{"compound": "Ca2FeN2", "space_group": "C2/m", "system": "(001) surface, 5.6 Å film", "method": "r2SCAN", "remark": "not the ground state; doubtful", "γ_surf [J m-2]": 1.1}
{"compound": "In2Al2BAs5", "space_group": "R3m", "system": "(11-20) surface, 6.0 Å film", "method": "r2SCAN", "γ_surf [J m-2]": 0.5}